Simulation summary

As2La2Rh (11-20) [#194], 6.4 Å thick
functional: DFT (PBEsol)
density of electronic states g(E) within roughly 0.2 eV on either side of the Fermi level: 0.896 states/eV per atom

HfMo2Ta6 (100) [#12], 9.8 Å thick
functional: DFT (PBEsol)
density of electronic states g(E) within roughly 0.2 eV on either side of the Fermi level: 1.093 states/eV per atom

AlB2-type B2U
functional: HISS
density of electronic states g(E) within roughly 0.2 eV on either side of the Fermi level: 0.387 states/eV per atom
avg. Fermi velocity v_F: 5.171 10⁵ m/s

ZrNb3N4 [P-6m2], (11-20) surface, 6.0 Å film
functional: r2SCAN+D3(BJ)-ATM+SOC
density of electronic states g(E) within roughly 0.2 eV on either side of the Fermi level: 0.608 states/eV per atom

N5Zr4, (100)-oriented film, around 11 angstroms thick, outermost nitrogen swapped out for phosphorus
functional: DFT (r2SCAN)
density of electronic states g(E) within roughly 0.2 eV on either side of the Fermi level: 0.162 states/eV per atom

Cr2Pd2C, (10-11) film, about 7 Å thick (on the ordered crystal's own axes), with Fe for the outermost Cr
functional: DFT (PBEsol)
density of electronic states g(E) within roughly 0.2 eV on either side of the Fermi level: 0.985 states/eV per atom
spin polarisation near the Fermi level: -7.95 %
largest on-site spin moment: 2.140 Bohr magnetons

Co5Ga4Mg (110) [#123], 8.1 Å thick
functional: DFT (PBEsol)
density of electronic states g(E) within roughly 0.2 eV on either side of the Fermi level: 1.062 states/eV per atom
spin polarisation near the Fermi level: -49.15 %

MoO5V [#8]
functional: hybrid DFT (HSE06)
density of electronic states g(E) within roughly 0.2 eV on either side of the Fermi level: 0.113 states/eV per atom

Fe2MnPt8 (001) [#12], 11.8 Å thick
functional: DFT (r2SCAN)
density of electronic states g(E) within roughly 0.2 eV on either side of the Fermi level: 0.674 states/eV per atom
spin polarisation near the Fermi level: -23.57 %
largest on-site spin moment: 4.110 Bohr magnetons

SrCo2Sb2 [I4/mmm], (101) surface, 12.0 Å film
functional: HISS
density of electronic states g(E) within roughly 0.2 eV on either side of the Fermi level: 0.163 states/eV per atom
spin polarisation near the Fermi level: 40.85 %
largest on-site spin moment: 1.949 Bohr magnetons

La2Mg (001) [#63], 11.4 Å thick
functional: hybrid DFT (HSE06)
remark: doubtful: the cells may differ in a second way, such as a distortion that only some of them made, so their differences needn't come from the stated change
density of electronic states g(E) within roughly 0.2 eV on either side of the Fermi level: 0.867 states/eV per atom

Al4Co2PtRu, (11-20)-oriented film, around 8 Å thick, {110} surface in the parent cubic setting, substitutional Si on the outermost Al sites
functional: hybrid DFT (HSE06)
density of electronic states g(E) within roughly 0.2 eV on either side of the Fermi level: 0.219 states/eV per atom
spin polarisation near the Fermi level: 36.62 %
largest on-site spin moment: 1.709 Bohr magnetons

PtS2Se2Ta [#8], 2D sheet, 4 ML
functional: r2SCAN+D3(BJ)
density of electronic states g(E) within roughly 0.2 eV on either side of the Fermi level: 0.576 states/eV per atom

AgMgSn (110) [#216], 13.7 Å thick
functional: MS-B86bl
density of electronic states g(E) within roughly 0.2 eV on either side of the Fermi level: 0.484 states/eV per atom

Ag8Au3 (100) [#12], 8.7 Å thick
functional: DFT (r2SCAN)
remark: doubtful
density of electronic states g(E) within roughly 0.2 eV on either side of the Fermi level: 0.274 states/eV per atom

MgRuGa [I4mm], (110) surface, 6.7 Å film
functional: DFT (PBEsol)
density of electronic states g(E) within roughly 0.2 eV on either side of the Fermi level: 0.679 states/eV per atom